The initial uptake of tricarbonyl(trimethylenemethane)ruthenium with no inhibitor on bare ruthenium(0001) versus amorphous InGaZnO4, OH coverage 6.9 nm⁻² (p_precursor = 10 Pa) was studied in transition-state theory on r²SCAN+rVV10 (no better than guessing on published processes) (remark: this method missed its lab check on sticking probabilities; first steps on ideal surfaces, not a film's selectivity; one patch of a glass that a learned potential made; the slab has a lower form; this approach missed its lab check on selectivity; uptake on InGaZnO4 may be too low; uptake on Ru(0001) may be too high), where its log10 of the uptake rate on Ru(0001) over that on InGaZnO4 (150 °C) equals 9.9.